First-principles data

Crystal & Symmetry & System & Theory & Theoretical band gap [eV] \\
\hline
BaCaAl₄Se₄Te₄ & C222 & [010] axis strained uniaxially by +0.75% & DFT-HSE06 & 2.9 \\